Calculated properties

At the r2SCAN meta-GGA level, Ti4AgAl3 (Pmmm) shows a resistivity ρ at 300 K of 29 micro-ohm cm.